Calculated properties

* ordered Ba0.5Sr1.5Zn [P4mm]: PBEsol ρ(300 K) 36.2 micro-ohm cm
* MgPtZn [Amm2]: PET-MAD-S 1.6 (machine-learned potential) (remark: without LO-TO splitting) highest Γ-point phonon frequency 316 cm-1
* Al4GeSiO10 [Amm2]: SevenNet-0+D3(BJ) (machine-learned potential) formation energy per atom -2.77 eV atom⁻¹
* Y4In2O [I4/mmm]: HSE06 theoretical energy band gap 0.00 eV